First-principles data

With MACE-MPA-0 (machine-learned potential), we obtain for Tl₂Co₂Ir₂ZrHf (P4̄m2, no. 115) a bulk modulus K of 165 GPa.